Computed values

## reaction Mo(PhEt)2* → Mo(cyclo[C(CHCH3)CHCHCHCHCH])(PhEt)* + H* on Mo(110) precovered with 4.6 CN per nm², 1.75 nm² cell, PhEt: ethylbenzene
r2SCAN+rVV10//rev-vdW-DF2 results
remark: the same calculation in rev-vdW-DF2 missed its lab check on clean surfaces' barriers; it binds differently on the clean surface; the clean surface's cell may differ in width
ETS(covered) − ETS(clean), both relative to the gas phase: 0.64 eV

## reaction Ru(C2H5)Cp(CO)2* + O* → Ru(C2H5)Cp(CO)* + CO2* on Ru(0001) precovered with 7.5 O per nm², A = 1.59 nm²
r2SCAN+rVV10//rev-vdW-DF2 results
remark: the same calculation in rev-vdW-DF2 missed its lab check on clean surfaces' barriers; the clean surface's value is doubtful; the barrier may be too low, as DFT didn't follow the whole path; the clean surface's cell may differ in width
ETS(covered) − ETS(clean), both relative to the gas phase: 1.91 eV

## surface reaction CH3OH_ads → CH3O_ads + H_ads on Rh(111) with 3.0 × 10¹⁴ cm⁻² of preadsorbed CH2CHCH2, A = 1.01 nm²
RPBE//rev-vdW-DF2 results
remark: it binds differently on the clean surface
ETS(covered) − ETS(clean), both relative to the gas phase: 0.30 eV

## Cl loss from MoOCl4* to give MoOCl3* and Cl* on the Si-terminated (112) facet of tetragonal-phase MoSi2 already carrying 12.1 O adatoms per nm², A = 1.24 nm²
optB88-vdW//rev-vdW-DF2 results
remark: the same calculation in rev-vdW-DF2 missed its lab check on clean surfaces' barriers; the layer has a lower arrangement that the search missed; the surface itself rearranges; may include a further rebuilding of the surface; it binds differently on the clean surface; the top lies below the separated reactants or products
ETS(covered) − ETS(clean), both relative to the gas phase: 0.83 eV

## SiH2Cl2(ads) → SiHCl2(ads) + H(ads) on CoSi2(111) (Si termination, Si precoverage 16.1 nm⁻²), A = 1.12 nm²
optB88-vdW//rev-vdW-DF2 results
remark: the same calculation in rev-vdW-DF2 missed its lab check on clean surfaces' barriers; the clean surface's value is doubtful; it binds differently on the clean surface
ETS(covered) − ETS(clean), both relative to the gas phase: 0.31 eV

## the reaction TiCpCl* → TiCl* + (Cp)* on Si-terminated C54-TiSi2(111) precovered with 8.8 Si per nm², 1.36 nm² cell
RPBE//rev-vdW-DF2 results
remark: the saddle is mainly another motion than the bond's breaking; the clean surface's value is doubtful
ETS(covered) − ETS(clean), both relative to the gas phase: -0.06 eV

## reaction AlH3(N(CH3)3)* → AlH2(N(CH3)3)* + H* on Al/Ni-terminated NiAl(110) precovered with 1.8 (Cp) per nm², A = 1.64 nm²
optB88-vdW//rev-vdW-DF2 results
remark: the same calculation in rev-vdW-DF2 missed its lab check on clean surfaces' barriers; the clean surface's cell may differ in width
ETS(covered) − ETS(clean), both relative to the gas phase: 0.12 eV

## reaction Ni(acac)2* → Ni(CH3C(O)CHC(CH2)O)(acac)* + H* on Ni/Si-terminated NiSi(111) precovered with 2.6 Si per nm², 1.54 nm² cell, acac: acetylacetonate
r2SCAN+rVV10//rev-vdW-DF2 results
remark: the same calculation in rev-vdW-DF2 missed its lab check on clean surfaces' barriers; it binds differently on the clean surface
ETS(covered) − ETS(clean), both relative to the gas phase: 1.55 eV

## reaction Ir(EtCp)(cod)* → Ir(cyclo[CCH2CH2CHCHCH2CH2CH])(EtCp)* + H* on Ir(111) precovered with 3.7 NH per nm², 1.61 nm² cell, cod: 1,5-cyclooctadiene
RPBE//rev-vdW-DF2 results
remark: the search may have missed a lower arrangement of the layer; it binds differently on the clean surface
ETS(covered) − ETS(clean), both relative to the gas phase: 0.41 eV

## reaction Cu(hfac)2* → Cu(CF3C(O)CC(CF3)O)(hfac)* + H* on Al-terminated θ-CuAl2(001) precovered with 3.8 C2H5 per nm², 1.83 nm² cell, hfac: hexafluoroacetylacetonate
RPBE//rev-vdW-DF2 results
remark: the barrier may be too high, as the path starts above the reactants' lowest state; the layer rearranges into a higher form than its reference, and a lower one may exist; it binds differently on the clean surface
ETS(covered) − ETS(clean), both relative to the gas phase: 4.09 eV

## formation of SiCl3* and H* from SiHCl3* on the Co/Si-terminated CoSi(100) slab with O preadsorbed at an areal density of 7.7 nm⁻², A = 1.17 nm²
rev-vdW-DF2 results
remark: this method missed its lab check on clean surfaces' barriers; the layer has a lower arrangement that the search missed; the surface itself rearranges; counts from the reactant's rearranged layer; the barrier may be too low, as DFT didn't follow the whole path; it binds differently on the clean surface; the clean surface's value is doubtful
ETS(covered) − ETS(clean), both relative to the gas phase: 0.59 eV